Simulation summary

transition-state theory on ωB97M-V//r²SCAN+rVV10 gives the reaction O-H* + Hf(MeCp)2Me2 → O-Hf(MeCp)2Me* + CH4 (Hf(MeCp)2Me2 = dimethylbis(methylcyclopentadienyl)hafnium) on OH-terminated amorphous SiO₂ (4.1 OH nm⁻²) (10 Pa gas pressure, 1.45 nm² cell) (remark: not checked against measurements; one patch of a glass that a learned potential made; the slab has a lower form) an activation energy from the local Arrhenius slope for gaseous product desorption at 250 °C of 0.08 eV and a log10 of the desorption rate constant of the gaseous product in s⁻¹ at 250 °C of 12.2.